According to ωB97X-D3(BJ), the gas-phase conversion of RuF5 to Ru(SiHCl2)F4 via silylation by SiH2Cl2 with release of HF has a length of the reacting Ru–F bond in the first reactant of 1.83 Å, a Mayer bond order of the reacting Ru-F bond in the first reactant of 0.89, a Hirshfeld atomic charge on ruthenium in reactant 1 of 1.02 e, a separation between the H and Si atoms of the second reactant's reacting bond of 1.47 Å and a H–Si Mayer bond order in the second reactant (reacting bond) of 0.94.